Computed values

rev-vdW-DF2 run on clean Si(001)-2×1, band of the rock of SnH2 bonded to Ge (mixed with the torsion of SnH2 bonded to Ge; one mode per cell) at the reacting site after the step SnH4(g) → SnH3* + H* (at neighbouring atoms of two dimers in one row (bare Si and bare Ge)), 2.4 nm² cell (remark: not checked against measurements; the product may have lower forms) finished: I_IR per cell (E ⊥ surface) = 0.0 km/mol
rev-vdW-DF2 run on (101) surface of α-cristobalite SiO2 with 4.9 Q³ silanols/nm², band of the O-H stretch of OH bonded to Hf (the 2nd highest in wavenumber of 3 such; one mode per cell) at the reacting site before the step Hf-O-H* + AlMe3 → Hf-O-AlMe2* + CH4 (earlier: HfCl4 binds at O-H and loses Cl as HCl, then H2O replaces the grafted group's Cl with OH, releasing HCl (three times)), slab model with a cell area of 1.6 nm² (remark: not checked against measurements) finished: I_IR per cell (E ⊥ surface) = 0.6 km/mol